Computed values

Crystal & Space group & System & Functional & Electron affinity (EA) [eV] \\
\hline
CsMgTlCl6 & P312 & (11-20) surface, 13.3 Å film & DFT-r2SCAN & 5.23 \\